{"compound": "isolated neutral Ni–Cu atom pair", "system": "putative electronic ground state", "method": "scalar-relativistic r2SCAN", "highest occupied one-electron energy level at an internuclear separation of 0.25 Å [eV]": -5.91, "highest occupied one-electron energy level at an internuclear separation of 0.3 Å [eV]": -4.52, "highest occupied one-electron energy level at an internuclear separation of 0.35 Å [eV]": -5.36, "highest occupied one-electron energy level at an internuclear separation of 0.4 Å [eV]": -6.20, "highest occupied one-electron energy level at an internuclear separation of 0.45 Å [eV]": -6.50, "highest occupied one-electron energy level at an internuclear separation of 0.5 Å [eV]": -6.65}
{"compound": "aluminum nitride (AlN)", "system": "nitrogen vacancy, charge -2, spin 1/2, about Cs symmetry, nucleus: Al with 4 N at 1.86 to 1.90 Å, 5.24 Å from the atom with the most spin, mean of 2 alike", "method": "DD-PBE0 on HSE06 geometries", "aluminum-27 nuclear quadrupole coupling eQV_zz/h [MHz]": -3.21, "Voronoi spin population of the atom [electrons]": 0.010}
{"compound": "ZnO (P63mc) with Zr on 2.08% of the Zn sites (8.8×10²⁰ cm⁻³)", "system": "periodic array of neutral dopants, at the undoped r2SCAN lattice, no spin-orbit coupling", "method": "HSE06 on r2SCAN geometries", "remark": "not checked against measurements", "free-electron density normalized to the dopant density (n/N_dop)": 2, "calculated band gap E_g of the undoped host [eV]": 2.513}
{"compound": "amorphous multicomponent oxide with In, Ga and Zn cations in a mole ratio of 5:1:6", "system": "In atom (bonded to 5 O; 3.77 Å from the defect) at interstitial H (charge -1; as H on metal; nearest metals In at 2.1 Å, In at 2.2 Å, In at 2.2 Å, In at 2.9 Å and Zn at 2.9 Å)", "method": "DFT-r2SCAN", "remark": "not checked against measurements; a learned potential made the glass; usually not the lowest form at this charge; without the cell's charged background, about 0.2 eV higher per unit of positive charge; with the core hole its sign may differ", "ΔE_B(In 1s, initial state) with respect to the pristine-film In average [eV]": 0.30, "initial-state In 1s core-level binding energy shift relative to the same atom in the defect-free structure [eV]": 0.01}